Calculated properties

We ran DFT (r2SCAN) on an O atom (bonded to 2 Ga and 1 Zn; 3.88 Å from the defect) at interstitial H (charge -1; as a hydroxyl; nearest metals In at 2.4 Å, Zn at 2.5 Å, Ga at 2.6 Å, Zn at 2.9 Å and In at 3.0 Å) in amorphous InGaZnO4 (remark: not checked against measurements; a learned potential made the glass; the structure isn't a minimum in HSE06; it may ionize in a larger cell; metals trap two of the electrons, and in HSE06 such forms are almost never as stable as charge +1; without the cell's charged background, about 0.2 eV higher per unit of positive charge; with the core hole its sign may differ) and found that its initial-state O 1s binding energy relative to the average for oxygen in the defect-free film is 0.05 eV and its change in the atom's initial-state O 1s binding energy on introducing the defect is 0.28 eV. We ran DFT (r2SCAN) on an O atom (bonded to 2 Ga and 1 Zn; 2.89 Å from the defect) at an O vacancy holding one H (charge +1; as H on metal; the missing O was bonded to 1 In, 1 Ga and 2 Zn; nearest metals Ga at 1.8 Å, Zn at 1.9 Å, In at 2.4 Å, Zn at 2.6 Å and Ga at 3.6 Å) in amorphous phase of In-Ga-Zn-O with 1:3:2 cation stoichiometry (remark: not checked against measurements; a learned potential made the glass; without the cell's charged background, about 0.2 eV higher per unit of positive charge; with the core hole its sign may differ) and found that its initial-state O 1s binding energy relative to the average for oxygen in the defect-free film is 0.01 eV and its change in the atom's initial-state O 1s binding energy on introducing the defect is -0.33 eV. When an O atom (bonded to 4 In; 2.53 Å from the defect) at an O vacancy (charge 0; the missing O was bonded to 4 In; nearest metals In at 2.0 Å, In at 2.0 Å, In at 2.5 Å, In at 3.0 Å and Zn at 3.4 Å) in amorphous phase of In-Ga-Zn-O with 10:1:1 cation stoichiometry is calculated with DFT (r2SCAN) (remark: not checked against measurements; a learned potential made the glass; it may ionize in a larger cell; with the core hole its sign may differ), the initial-state O 1s binding energy relative to the average for oxygen in the defect-free film is 0.30 eV and the change in the atom's initial-state O 1s binding energy on introducing the defect is 0.12 eV. We ran DFT (r2SCAN) on an O atom (of a hydroxyl; neighbours Ga at 1.88 Å (which has 4 O), Ga at 2.00 Å (5 O); H at 0.975 Å; 0.97 Å from the defect) at interstitial H (charge -1; as a hydroxyl; nearest metals Ga at 2.4 Å, Ga at 2.6 Å, Ga at 2.6 Å, Ga at 2.8 Å and Zn at 2.8 Å) in amorphous Ga-Zn-O with Ga:Zn = 5:1 (remark: not checked against measurements; a learned potential made the glass; it may ionize in a larger cell; metals trap two of the electrons, and in HSE06 such forms are almost never as stable as charge +1; includes a lasting rearrangement of the glass; without the cell's charged background, about 0.2 eV higher per unit of positive charge; with the core hole its sign may differ) and found that its initial-state O 1s binding energy relative to the average for oxygen in the defect-free film is 0.96 eV and its change in the atom's initial-state O 1s binding energy on introducing the defect is 0.94 eV. We ran DFT (r2SCAN) on an O atom (bonded to 3 Ga; 3.08 Å from the defect) at an O vacancy holding two H (charge 0; as two H on metals; the missing O was bonded to 2 Ga and 1 Zn; nearest metals Ga at 1.8 Å, Zn at 1.9 Å, Ga at 2.2 Å, Zn at 3.2 Å and Ga at 3.2 Å) in amorphous Ga-Zn oxide (Ga:Zn = 1:1) (remark: not checked against measurements; a learned potential made the glass; with the core hole its sign may differ) and found that its initial-state O 1s binding energy relative to the average for oxygen in the defect-free film is -0.06 eV and its change in the atom's initial-state O 1s binding energy on introducing the defect is -0.31 eV. We ran DFT (r2SCAN) on an O atom (bonded to 2 In and 2 Zn; to 2 In and 1 Zn without the defect; 3.13 Å from the defect) at an O vacancy holding one H (charge -1; as H on metal; the missing O was bonded to 2 In and 2 Zn; nearest metals Zn at 1.9 Å, In at 1.9 Å, Zn at 2.3 Å, In at 2.6 Å and Zn at 3.7 Å) in amorphous phase of In-Ga-Zn-O with 2:1:3 cation stoichiometry (remark: not checked against measurements; a learned potential made the glass; it may ionize in a larger cell; metals trap two of the electrons, and in HSE06 such forms are almost never as stable as charge +1; without the cell's charged background, about 0.2 eV higher per unit of positive charge; with the core hole its sign may differ) and found that its initial-state O 1s binding energy relative to the average for oxygen in the defect-free film is -0.25 eV and its change in the atom's initial-state O 1s binding energy on introducing the defect is -0.09 eV. When an O atom (bonded to 3 In; 3.77 Å from the defect) at an O vacancy (charge 0; the missing O was bonded to 4 In; nearest metals In at 1.7 Å, In at 2.2 Å, In at 2.3 Å, In at 2.6 Å and Zn at 3.1 Å) in amorphous In-Zn-O with In:Zn = 1:1 is calculated with DFT (r2SCAN) (remark: not checked against measurements; a learned potential made the glass; includes a lasting rearrangement of the glass; with the core hole its sign may differ), the initial-state O 1s binding energy relative to the average for oxygen in the defect-free film is -0.19 eV and the change in the atom's initial-state O 1s binding energy on introducing the defect is -0.14 eV. When an O atom (bonded to 2 In, 1 Ga and 1 Zn; 2.77 Å from the defect) at an O vacancy holding one H (charge -1; as H on metal; the missing O was bonded to 2 In and 2 Zn; nearest metals In at 1.3 Å, In at 1.7 Å, In at 2.8 Å, Zn at 3.8 Å and Ga at 3.8 Å) in amorphous phase of In-Ga-Zn-O with 3:1:2 cation stoichiometry is calculated with DFT (r2SCAN) (remark: not checked against measurements; a learned potential made the glass; metals trap two of the electrons, and in HSE06 such forms are almost never as stable as charge +1; without the cell's charged background, about 0.2 eV higher per unit of positive charge; with the core hole its sign may differ), the initial-state O 1s binding energy relative to the average for oxygen in the defect-free film is -0.35 eV and the change in the atom's initial-state O 1s binding energy on introducing the defect is -0.05 eV. We ran DFT (r2SCAN) on an O atom (bonded to 1 In, 1 Ga and 2 Zn; 3.91 Å from the defect) at an O vacancy holding one H (charge +1; as H on metal; the missing O was bonded to 1 In, 1 Ga and 1 Zn; nearest metals Ga at 1.8 Å, In at 2.1 Å, Zn at 2.5 Å, Ga at 2.8 Å and Zn at 3.4 Å) in amorphous phase of In-Ga-Zn-O with 1:2:1 cation stoichiometry (remark: not checked against measurements; a learned potential made the glass; without the cell's charged background, about 0.2 eV higher per unit of positive charge; with the core hole its sign may differ) and found that its initial-state O 1s binding energy relative to the average for oxygen in the defect-free film is -0.25 eV and its change in the atom's initial-state O 1s binding energy on introducing the defect is 0.24 eV. When an O atom (bonded to 2 In and 1 Zn; 2.53 Å from the defect) at interstitial H (charge -1; as H on metal; nearest metals In at 1.9 Å, In at 2.0 Å, In at 2.2 Å, Zn at 2.9 Å and Ga at 3.2 Å) in amorphous In-Ga-Zn oxide (In:Ga:Zn = 2:2:1) is calculated with DFT (r2SCAN) (remark: not checked against measurements; a learned potential made the glass; usually not the lowest form at this charge; without the cell's charged background, about 0.2 eV higher per unit of positive charge; with the core hole its sign may differ), the initial-state O 1s binding energy relative to the average for oxygen in the defect-free film is -0.39 eV and the change in the atom's initial-state O 1s binding energy on introducing the defect is -0.46 eV. When an O atom (bonded to 1 In and 2 Ga; 3.91 Å from the defect) at an O vacancy holding two H (charge +2; as one H on metal and a hydroxyl; the missing O was bonded to 4 Ga; nearest metals Ga at 1.8 Å, Ga at 2.0 Å, Ga at 2.2 Å, Ga at 2.2 Å and Ga at 3.3 Å) in amorphous In-Ga-O with In:Ga = 1:2 is calculated with DFT (r2SCAN) (remark: not checked against measurements; a learned potential made the glass; without the cell's charged background, about 0.2 eV higher per unit of positive charge; with the core hole its sign may differ), the initial-state O 1s binding energy relative to the average for oxygen in the defect-free film is 0.27 eV and the change in the atom's initial-state O 1s binding energy on introducing the defect is 0.34 eV. We ran DFT (r2SCAN) on an O atom (bonded to 2 In and 2 Zn; 3.76 Å from the defect) at an O vacancy holding one H (charge +1; as H on metal; the missing O was bonded to 2 In and 2 Zn; nearest metals Zn at 1.9 Å, In at 2.0 Å, In at 2.2 Å, Zn at 2.4 Å and Zn at 3.0 Å) in amorphous phase of In-Ga-Zn-O with 5:1:6 cation stoichiometry (remark: not checked against measurements; a learned potential made the glass; without the cell's charged background, about 0.2 eV higher per unit of positive charge; with the core hole its sign may differ) and found that its initial-state O 1s binding energy relative to the average for oxygen in the defect-free film is 0.13 eV and its change in the atom's initial-state O 1s binding energy on introducing the defect is -0.02 eV. When an O atom (bonded to 1 In and 2 Ga; 3.26 Å from the defect) at interstitial H (charge -1; as H on metal; nearest metals Ga at 1.6 Å, In at 2.1 Å, Ga at 2.9 Å, Ga at 3.3 Å and Ga at 3.7 Å) in amorphous phase of In-Ga-Zn-O with 2:1:1 cation stoichiometry is calculated with DFT (r2SCAN) (remark: not checked against measurements; a learned potential made the glass; usually not the lowest form at this charge; includes a lasting rearrangement of the glass; without the cell's charged background, about 0.2 eV higher per unit of positive charge; with the core hole its sign may differ), the initial-state O 1s binding energy relative to the average for oxygen in the defect-free film is 0.21 eV and the change in the atom's initial-state O 1s binding energy on introducing the defect is 0.02 eV. When an O atom (bonded to 1 Ga and 3 Zn; 2.55 Å from the defect) at interstitial H (charge +1; as a hydroxyl; nearest metals Zn at 2.4 Å, Zn at 2.6 Å, Zn at 2.6 Å, Zn at 2.6 Å and Zn at 2.7 Å) in amorphous Ga-Zn-O with Ga:Zn = 1:5 is calculated with DFT (r2SCAN) (remark: not checked against measurements; a learned potential made the glass; without the cell's charged background, about 0.2 eV higher per unit of positive charge; with the core hole its sign may differ), the initial-state O 1s binding energy relative to the average for oxygen in the defect-free film is 0.22 eV and the change in the atom's initial-state O 1s binding energy on introducing the defect is -0.03 eV. We ran DFT (r2SCAN) on an O atom (bonded to 1 In and 3 Zn; 2.64 Å from the defect) at interstitial H (charge -1; as H on metal; nearest metals Zn at 1.7 Å, Zn at 1.7 Å, Zn at 2.6 Å, In at 3.0 Å and Zn at 3.1 Å) in amorphous In-Zn-O with In:Zn = 1:3 (remark: not checked against measurements; a learned potential made the glass; usually not the lowest form at this charge; includes a lasting rearrangement of the glass; without the cell's charged background, about 0.2 eV higher per unit of positive charge; with the core hole its sign may differ) and found that its initial-state O 1s binding energy relative to the average for oxygen in the defect-free film is -0.48 eV and its change in the atom's initial-state O 1s binding energy on introducing the defect is -0.17 eV. We ran DFT (r2SCAN) on an O atom (bonded to 1 In and 3 Zn; 3.25 Å from the defect) at interstitial H (charge -1; as a hydroxyl; nearest metals Ga at 2.4 Å, Zn at 2.4 Å, Zn at 2.6 Å, Zn at 2.7 Å and Zn at 2.9 Å) in amorphous phase of In-Ga-Zn-O with 2:1:2 cation stoichiometry (remark: not checked against measurements; a learned potential made the glass; metals trap two of the electrons, and in HSE06 such forms are almost never as stable as charge +1; includes a lasting rearrangement of the glass; without the cell's charged background, about 0.2 eV higher per unit of positive charge; with the core hole its sign may differ) and found that its initial-state O 1s binding energy relative to the average for oxygen in the defect-free film is 0.21 eV and its change in the atom's initial-state O 1s binding energy on introducing the defect is -0.23 eV.